First-principles data

When LaSi2 [I41/amd] is calculated with r2SCAN + defect scattering theory (remark: not checked against measurements), the residual resistivity per at.% excess La in the dilute limit, with Si vacancies as the compensating defect is 61.2 μΩ-cm and the residual resistivity per at.% excess Si in the dilute limit, with La vacancies as the compensating defect is 17.7 μΩ-cm.